Computed values

Calculations on a pair of neutral Ba and Hg atoms in vacuum (lowest state found, a positive value means Hg is the positive end of the dipole) with scalar-relativistic r²SCAN yield a dipole moment at a separation of 1.5 Å of -7.41 D, a dipole moment at a separation of 1.6 Å of -7.75 D, a dipole moment at a separation of 1.8 Å of -8.13 D, a dipole moment at a separation of 2 Å of -8.30 D, a dipole moment at a separation of 2.2 Å of -8.36 D and a dipole moment at a separation of 2.4 Å of -1.61 D.
With rev-vdW-DF2, we obtain for gaseous Ga2(C6H9F3NO)2(Me)4 (C6H9F3NO has SMILES CC(C)(C)N=C([O-])C(F)(F)F) (from the crystal with space group P21/c, 2 formula units per primitive cell, hypothetical packing copied from the Al analogue, an ordered model of a disordered crystal) a μ of 1.09 D, an average Ga–N bond length of 2.190 Å, an average Ga–O bond length of 2.267 Å and an average Ga–C bond length of 1.958 Å.
Calculations on gaseous NbCl5(C2H4) with PBE0-D3(BJ) yield a μ of 1.86 D, an E_HOMO of -8.64 eV, a calculated E_gap (HOMO-LUMO) of 4.52 eV, a ZPVE of 159.0 kJ mol⁻¹, a S°_298 of 470 J/(mol K) and a harmonic frequency of the strongest IR band of 390 cm^-1.
Calculations on gaseous Zr(tBu)(NMe2)3 with PBE0-D3(BJ) yield a μ of 1.86 D, an E_HOMO of -5.52 eV, a calculated E_gap (HOMO-LUMO) of 5.19 eV, a ZPVE of 954.7 kJ mol⁻¹, a S°_298 of 636 J/(mol K) and a harmonic frequency of the strongest IR band of 2962 cm^-1.
With PBE0-D3(BJ), we obtain for gaseous [AlH2(OiPr)]2 a μ of 0.02 D, an E_HOMO of -7.42 eV, a calculated E_gap (HOMO-LUMO) of 7.14 eV, a ZPVE of 597.5 kJ mol⁻¹, a S°_298 of 489 J/(mol K) and a harmonic frequency of the strongest IR band of 727 cm^-1.
Calculations on gaseous TaCl3 (name: tantalum trichloride) with ωB97M-V without VV10//ωB97X-D3(BJ) (remark: a ground state's spin is unsure; spin-contaminated) yield a dipole moment μ of 0.23 D.
With ωB97X-D3(BJ), we obtain for gaseous Hf(OSiH2OSiH2OCH3)(MeCp)2(CH3) a μ of 2.58 D.
Calculations on gaseous SiMe2(NC4H8) (name: dimethyl(pyrrolidino)silicon) with ωB97M-V without VV10//ωB97X-D3(BJ) yield a dipole moment μ of 1.15 D.
With ωB97M-V without VV10//ωB97X-D3(BJ), we obtain for gaseous SiH2I2 (name: diiodosilane) a dipole moment μ of 0.82 D.
With PBE0-D3(BJ), we obtain for gaseous NbCl5(AsH3) a μ of 3.25 D, an E_HOMO of -8.50 eV, a calculated E_gap (HOMO-LUMO) of 4.57 eV, a ZPVE of 81.8 kJ mol⁻¹, a S°_298 of 467 J/(mol K) and a harmonic frequency of the strongest IR band of 388 cm^-1.
Calculations on gaseous MoCl5Br with PBE0-D3(BJ) yield a μ of 0.44 D, an E_HOMO of -8.78 eV, a calculated E_gap (HOMO-LUMO) of 3.01 eV, a ZPVE of 19.9 kJ mol⁻¹, a S°_298 of 437 J/(mol K) and a harmonic frequency of the strongest IR band of 391 cm^-1.
With PBE0-D3(BJ), we obtain for gaseous Sc(OtBu)3 a μ of 0.03 D, an E_HOMO of -7.12 eV, a calculated E_gap (HOMO-LUMO) of 5.81 eV, a ZPVE of 986.4 kJ mol⁻¹, a S°_298 of 688 J/(mol K) and a harmonic frequency of the strongest IR band of 1071 cm^-1.
With scalar-relativistic r²SCAN, we obtain for a pair of neutral Sr and La atoms in vacuum (lowest state found, a positive value means La is the positive end of the dipole) a dipole moment at a separation of 1.4 Å of 0.84 D, a dipole moment at a separation of 1.5 Å of 0.91 D, a dipole moment at a separation of 1.6 Å of 0.81 D, a dipole moment at a separation of 1.8 Å of 0.00 D, a dipole moment at a separation of 2 Å of -0.56 D and a dipole moment at a separation of 2.2 Å of -0.45 D.
With ωB97X-D3(BJ), we obtain for gaseous NiHCp a μ of 1.99 D.
With rev-vdW-DF2, we obtain for gaseous AlC6H17N2, the monomer of Al2(C4H11N2)2(Me)4 (C4H11N2 has SMILES CC(C)(C)N[NH-]) (from the crystal with space group Pca21, 4 formula units per primitive cell, hypothetical packing copied from the Ga analogue, an ordered model of a disordered crystal) a μ of 2.86 D.
Calculations on gaseous ReO2Br (name: bromodioxorhenium) with ωB97M-V without VV10//ωB97X-D3(BJ) yield a dipole moment μ of 2.40 D.
With PBE0-D3(BJ), we obtain for gaseous SiF3(Me-amd) (Me-amd: N,N'-dimethylacetamidinato) a μ of 6.85 D, an E_HOMO of -6.93 eV, a calculated E_gap (HOMO-LUMO) of 6.37 eV, a ZPVE of 373.2 kJ mol⁻¹, a S°_298 of 452 J/(mol K) and a harmonic frequency of the strongest IR band of 1550 cm^-1.
With ωB97X-D3(BJ), we obtain for gaseous Si(OOH)(OSiH3)3 a μ of 1.13 D.
Calculations on gaseous MoHCp(OH)(CO)(NO) with ωB97X-D3(BJ) yield a μ of 2.63 D.
With PBE0-D3(BJ), we obtain for gaseous BeCl2 a μ of 0.00 D, an E_HOMO of -9.59 eV, a calculated E_gap (HOMO-LUMO) of 8.92 eV, a ZPVE of 12.0 kJ mol⁻¹, a S°_298 of 252 J/(mol K) and a harmonic frequency of the strongest IR band of 1139 cm^-1.
With ωB97M-V without VV10//ωB97X-D3(BJ), we obtain for gaseous HfBr2 (name: hafnium dibromide) (remark: spin-contaminated) a dipole moment μ of 0.01 D.
Calculations on gaseous [Al(OH)3]2 with PBE0-D3(BJ) yield a μ of 0.05 D, an E_HOMO of -8.56 eV, a calculated E_gap (HOMO-LUMO) of 7.68 eV, a ZPVE of 225.9 kJ mol⁻¹, a S°_298 of 447 J/(mol K) and a harmonic frequency of the strongest IR band of 623 cm^-1.
Calculations on gaseous Hf(OMe)3(SMe) with PBE0-D3(BJ) yield a μ of 2.86 D, an E_HOMO of -6.34 eV, a calculated E_gap (HOMO-LUMO) of 5.91 eV, a ZPVE of 427.1 kJ mol⁻¹, a S°_298 of 561 J/(mol K) and a harmonic frequency of the strongest IR band of 1224 cm^-1.
With ωB97M-V without VV10//ωB97X-D3(BJ), we obtain for gaseous SiMe3(dmp) (name: (3-dimethylaminopropyl)trimethylsilane) a dipole moment μ of 0.50 D.